* free-standing (001) slab of antipolar orthorhombic (Pbca) HfO2 with 4 cation layers, indexed on a 10.0 × 5.2 × 5.0 Å cell, bare: r²SCAN+rVV10 (remark: not checked against measurements) ECoN in cation layer 1 from the surface (mean of both sides) 5.4, ECoN in cation layer 2 from the surface (mean of both sides) 6.6
* a free-standing (101) film of 3 cation layers cut from tetragonal (P42/nmc) Hf0.5Zr0.5O2, indexed on a 3.6 × 3.6 × 5.2 Å cell, Hf and Zr in alternate planes, in-plane lattice relaxed, with areas as cut, bare: r²SCAN+rVV10 (remark: not checked against measurements; the film left that phase as it relaxed, and what it became depends on the search) ECoN in cation layer 1 from the surface (mean of both sides) 6.9, ECoN in cation layer 2 from the surface (mean of both sides) 7.9